Simulation summary

zinc blende gallium monophosphide (F-43m), Sb-for-Ga substitution (SbGa) by r2SCAN with HSE06 band edges -> highest stable charge 2 e, lowest stable charge -1 e